formula & case & functional & remark & activation energy for permeation, from the gas phase to the top of the easiest path through the glass (median of 5 cells) [eV] & median ZPE-corrected permeation barrier over 5 cells, from the free gas to the highest point of the easiest path through the amorphous network [eV] & overall diffusion barrier along the optimal minimum-energy path (MEP) through the glass, referenced to the lowest-energy site (5-cell median) [eV] & diffusion barrier height ΔE‡ + ΔZPE (highest point of the easiest path through the glass minus the lowest site, median of 5 cells) [eV] \\
\hline
reduced-density amorphous SiO$_{2}$ & one CO2 molecule & r²SCAN+rVV10 & not checked against measurements; the glass is a bond-switching model; in some cells what the saddle joins is unconfirmed, or a lower path may be missing, or the top is approximate, as no saddle converged, or one of the path's saddles is unconfirmed, so the barrier may be too low & -0.28 & -0.25 & 0.18 & 0.19 \\